DFT results

According to PBEsol on HSE06 geometries, an O vacancy with added H (charge -1; 1.5 Å into the amorphous HfO2 from the interface; nearest its centre are H at 0.0 Å, Hf at 2.0 Å and Hf at 2.1 Å) in a stack of amorphous HfO2 on amorphous SiO2 (remark: atoms' shifts narrowly missed their lab check; one small model of the interface) has a defect-induced initial-state Hf 4f CLS of a single atom at 3.5 Å from the centre of the defect of -0.26 eV, an initial-state O 1s core-level shift (CLS) in binding energy due to the defect for a single atom at 3.8 Å from its centre (lower in value of 2 inequivalent sites there) of -0.63 eV, an initial-state ΔBE(O 1s) due to the defect (single atom, higher ΔBE of 2 site types 3.8 Å from defect center) of -0.15 eV and a defect-induced initial-state O 1s CLS of a single atom at 3.9 Å from the centre of the defect of -0.18 eV.
According to PBEsol on HSE06 geometries, an O vacancy (charge +1; spin moment 1 μB; 4.8 Å into the amorphous HfO2 from the SiO2/HfO2 interface nearest the channel's upper face; nearest its centre are Hf at 2.0 Å, Hf at 2.2 Å and O at 2.3 Å) in a stack of HfO2/SiO2 on Si(110) (remark: atoms' shifts narrowly missed their lab check; one small model of the interface) has a defect-induced initial-state Hf 4f CLS of a single atom at 2.0 Å from the centre of the defect of 0.06 eV, a defect-induced initial-state Hf 4f CLS of a single atom at 2.2 Å from the centre of the defect of 0.18 eV, a defect-induced initial-state O 1s CLS of a single atom at 2.3 Å from the centre of the defect of 0.49 eV, a defect-induced initial-state Hf 4f CLS of a single atom at 2.7 Å from the centre of the defect of 0.06 eV, a defect-induced initial-state O 1s CLS of a single atom at 2.7 Å from the centre of the defect of 0.62 eV and an initial-state O 1s BE shift due to the defect for the atom with the 3rd highest of 3 distinct values 2.8 Å from its center of 0.09 eV.
At the PBEsol on HSE06 geometries level, an O vacancy with added Cl (charge +1; 0.6 Å into the orthorhombic Hf0.5Zr0.5O2 from the interface; nearest its centre are Cl at 0.0 Å, Zr at 2.4 Å and Hf at 2.5 Å) in a stack of orthorhombic Hf0.5Zr0.5O2(100) on amorphous SiO2 (remark: atoms' shifts narrowly missed their lab check; one small model of the interface; the alloy is an ordered stand-in) shows a defect-induced initial-state Hf 4f CLS of a single atom at 2.8 Å from the centre of the defect of 0.35 eV, an initial-state O 1s BE shift due to the defect for the atom with the 3rd highest of 3 distinct values 2.9 Å from its center of 0.13 eV, a defect-induced ΔE_B(O 1s) (initial state, one atom 2.9 Å from the defect center, 2nd highest of 3 distinct values there) of 0.28 eV, an initial-state O 1s binding-energy shift caused by the defect (mean over 3 atoms 2.9 Å from the defect's centre, the highest in value of 3 sorts there) of 0.35 eV, a defect-induced initial-state Si 2p CLS of a single atom at 2.9 Å from the centre of the defect of 0.41 eV and a defect-induced initial-state O 1s CLS of a single atom at 3.1 Å from the centre of the defect of 0.22 eV.